GGA-PBEsol predicts that Na2SnBi (space group P4/mmm, #123) (wavelength: 633, thickness: 10) has a contrast of the reflectance between polarisations at 633 nm of 68 points.
r²SCAN gives Li15Cu8Ge6 (space group R-3m, #166) (wavelength: 633, thickness: 10) a contrast of the reflectance between polarisations at 633 nm of 13 points and a redness a* less yellowness b* of -41.
GGA-PBEsol gives BaMgTa2O6 (space group Fm-3m, #225) (wavelength: 633, thickness: 200) a contrast of the reflectance between polarisations at 633 nm of 0 points.